RbKLiAs (P21/m) by DFT-HSE06 → avg. NN distance at the Li site (2 neighbors) 2.476 angstrom
RbLiAg2Se2 (C2/m) by DFT-HSE06 → avg. NN distance at the Li site (2 neighbors) 2.414 angstrom